Computed values

interstitial H in non-crystalline In-Zn oxide of metal ratio In:Zn = 1:3, N = 153 atoms, sample 3, EF − E_CBM = 0, with respect to ½H₂ by HSE06 (relaxed in HSE06) (remark: a learned potential made the glass; not checked against measurements; the trap may ionise in a larger cell) -> most-stable-site formation energy (charge -1, OH plus two adjacent trapped electrons) 0.78 eV
gaseous LaCl2Br by PBE0-D3(BJ) -> μ 1.56 D, highest occupied molecular orbital eigenvalue, ε_HOMO -8.40 eV, theoretical frontier orbital energy gap 5.78 eV, ZPE correction to the electronic energy 6.0 kJ/mol, S° at T = 298 K 371 J/(mol K), strongest IR band position (harmonic) 327 1/cm
zinc-blende SiGe (F-43m), P on Si's site next to a vacancy of Si, an ordered alloy, charge 0, spin 1/2, about C1 symmetry, nucleus: Si with 4 Ge at 2.40 to 2.41 Å, 2.41 Å from the atom with the most spin by PBEsol on HSE06 geometries (remark: the ground state is unsure; the isotropic part lacks core polarization) -> A_iso(²⁹Si) -13.3 MHz, axial spin-dipolar term b of the ²⁹Si A-tensor (A∥ = a_iso + 2b) -3.62 MHz
aqueous-phase Si–N bond cleavage by H2O in the silicon nitride model cluster Si(OH)₃-NH₂, extra explicit H2O: 2, medium: pure water, mechanism: associative by DLPNO-CCSD(T)/CBS//B3LYP-D4 plus ωB97M-V/SMD solvation (remark: this method missed its lab check; ωB97M-V's Si-N barriers are far below those from measured etch rates) -> ΔG‡ at 25 °C (maximum rise in G from the reactants or any prior minimum) 68.1 kJ/mol, common logarithm of the transition-state theory (TST) rate per bond per second in pure water at 25 °C 0.9
bixbyite In₂O₃, Nᵢ, charge +1, spin 1, about C1 symmetry, nucleus: O with 1 N at 1.25 Å and 2 In at 2.19 to 2.36 Å, part of the defect, 1.25 Å from the atom with the most spin by DD-PBE0 on HSE06 geometries -> isotropic part of the ¹⁷O hyperfine tensor -27.2 MHz, anisotropic ¹⁷O hyperfine coupling constant b (A∥ = a + 2b) 28.9 MHz, ¹⁷O nuclear quadrupole coupling e²Qq/h -7.04 MHz, N↑ − N↓ in the atom's Voronoi cell 0.619 electrons
gas-phase formation of Al(HCOO)(CH₃)₂ and H₂ from AlH(CH₃)₂ and HCOOH by protonolysis by r²SCAN-D4//ωB97X-D3(BJ) (remark: the same calculation in ωB97M-V missed its lab check on activation energies; part of the path wasn't followed, so the barrier may be higher) -> ΔH‡ (298 K, singlet path, vs. separated reactants) -129.4 kJ/mol
organosilicate glass (SiCOH) with two methyl groups to three Si (modelled as Si27C18O45H54), reaction Si-CH3 + HCl → Si-Cl + CH4 of one molecule with one Si-CH3 bond, at one 1.84 Å bond picked as typical, with the attacked Si bonded to 3 O and 1 C, and the leaving C to 3 H and 1 Si at angles of 107°, 112° and 113° to the bond, with the molecule beside it, before it reacts by r²SCAN+rVV10 (remark: the glass is a bond-switching model) -> leaving-group distance d(Si–C_lg) at the attacked Si 1.83 Å, separation between the Si under attack and the incoming molecule's Cl 3.90 Å, d(Cl_molecule–H_transferred) 1.30 Å, distance between the leaving C and the transferred H 3.37 Å
H₂SO₄-assisted hydrolysis of the B-O bond in B(OH)₂-OSi(OH)₃ (a borosilicate glass cluster model) in aqueous solution, associative alternative to the most favorable pathway found, 1 M etchant as a preformed complex, 3 added explicit waters by ωB97M-V/C-PCM//B3LYP-D4 (remark: this method missed its lab check) -> ΔG‡ at 25 °C (maximum rise in G from the reactants or any prior minimum) 72.2 kJ/mol
cleavage of hydrogen from surface-bound CH₃CH₂CH₂C, with CH₃CH₂CHC and H both staying adsorbed, on tetragonal WSi₂(112) terminated by silicon by rev-vdW-DF2 (remark: this method missed its lab check) -> Ea from the adsorbed reactant 1.10 eV
InAl₇N₈ (Cm, no. 8), Hᵢ, chemically ordered alloy by r²SCAN -> Q_Bader(H), q = +1 0.25 e, Q_Bader(H), q = -1 -0.88 e
CsCl-type RuAl(110) / about 5 Å of melt-quenched TaN / CsCl-type RuAl(110) junction, lowest-energy of 3 small samples, layers listed bottom to top, close-packed rows parallel by r²SCAN + Landauer transport (remark: this method missed its lab check on sharp joins of pure metals; a learned potential made the glass; the film has reacted with the leads; it has moments that may be an artifact) -> ASR (area-specific resistance) 3.88 fΩ m², average probability of electron reflection 84.1 %, area-normalized Landauer conductance 0.2168 ×10¹⁵ S/m²
Al₂Sc (Fd-3m, no. 227), Alᵢ by r²SCAN (remark: not checked against measurements; a lower path may exist) -> volume of migration 1.2 Å3, ν0 (Vineyard) 4.2 THz, modulus of the transition state's imaginary vibrational frequency 1.0 THz
oxygen vacancy near the a-Al₂O₃/a-InGaZnO₄ interface, 4.2 Å from interface 2 in a-Al₂O₃, coordinated by 3 Al, EF at the a-InGaZnO₄ VBM, chemical potential referenced to O₂ molecules by r²SCAN (remark: one site in one model; not converged with the cell's size; a lower structure may be missing; not checked against measurements) -> defect formation energy E_f for q = +2 -1.00 eV
an adlayer of CHC on Si/Ti-terminated Ti5Si3(0001), 1.44 nm² cell by rev-vdW-DF2 (remark: not checked against measurements; the surface itself rearranges; a forced packing, past saturation; the program warned about an electronic state) -> mean energy of formation per adsorbate from CH₄(g) and H₂(g) at 9.0 per nm² 3.07 eV
amorphous In-Ga-Zn oxide (In:Ga:Zn = 3:1:2), Zn atom (bonded to 5 O; 3.59 Å from the defect) at an O vacancy (charge 0; the missing O was bonded to 2 In and 1 Ga; nearest metals In at 1.7 Å, In at 2.3 Å, Ga at 2.4 Å, Ga at 3.1 Å and Zn at 3.5 Å) by r²SCAN (remark: such values missed their lab check; a learned potential made the glass; it may ionize in a larger cell; the sign means little, as η is near 1) -> electric quadrupole interaction constant C_Q(⁶⁷Zn) 23.7 MHz, η (EFG) 0.94
initially bare AlN(10-10), after adsorbing 6.5 F per nm², reaction F(g) → F(surface), 0.93 nm² cell by RPBE//r²SCAN+rVV10 (remark: not checked against measurements; a rebuilt layer, which a real surface needn't reach) -> mean reaction energy between zero coverage and this coverage -4.98 eV